DFT results

Q: What does r2SCAN give for Zr2FeCo3 [R-3m]?
A: The formation energy is -0.22 eV per atom.

Task: estimate the r2SCAN+rVV10 result for CaLaCr2O6 [Pmn21, No. 31].
Answer: formation energy -3.01 eV per atom